First-principles data

Within GGA-PBEsol, ordered CdS0.8Se0.2 [R3m, No. 160] (+1.6% biaxial strain in the (10-10) plane, other dimensions held) (remark: doubtful: the differences between the cells may be largely numerical noise or rounding) is found to have a directional harmonic mean hole mass ⟨1/mh*⟩⁻¹ of 0.282 m0. Within r²SCAN, ordered Hf0.5Ti0.5O2 [I-4m2, No. 119] (+1.2% biaxial strain in the (001) plane) is found to have a directional harmonic mean hole mass ⟨1/mh*⟩⁻¹ of 2.284 m0.